Calculated properties

Task: estimate the r2SCAN result for cubic Fe4WZr (F-43m).
Answer: mean Zr Bader volume 12.9 Å³, mean W Bader volume 19.2 Å³ and mean Fe Bader volume 12.8 Å³

Q: What does r2SCAN give for tetragonal Pd8Hf (I4/mmm)?
A: The mean Hf Bader volume is 12.0 Å³ and the mean Pd Bader volume is 15.8 Å³.

Task: estimate the r2SCAN+rVV10 result for triclinic C30H22N2 (P-1).
Answer: mean C Bader volume 10.8 Å³, mean H Bader volume 6.5 Å³ and mean N Bader volume 10.9 Å³

Q: What does r2SCAN give for tetragonal AlRh5Hf2B2 (P4/mbm)?
A: The mean Hf Bader volume is 12.2 Å³, the mean Rh Bader volume is 17.4 Å³, the mean Al Bader volume is 6.4 Å³ and the mean B Bader volume is 7.7 Å³.